Calculated properties

## monoclinic In$_4$AlP$_3$As$_2$ (Cm), Se$_\text{As}$ center, sublattice concentration 1/6
r²SCAN results
substitution energy E$_{sub}$: 0.45 eV

## tetragonal Fe$_2$TlSe$_2$ (iron thallium selenide) (I4/mmm), (100)-oriented surface, d$_{slab}$ = 5.4 Å
HSE06 results
computed E$_g$: 0.00 eV

## tetragonal intermetallic RhZn$_2$Ga (P4/mmm), neutral V$_\text{Zn}$ center, periodic cell with 32 atoms
r²SCAN results
average outward displacement of the defect's nearest neighbors: -0.045 Å
largest atomic shift in the host crystal: 0.235 Å

## trirutile LiNbWO$_6$, neutral W$_\text{Li}$ center, 36-atom cell, chemical potentials of the pure elements
HSE06 results
remark: doubtful: it includes the strain energy of another functional's geometry
E$_{form}$: 4.26 eV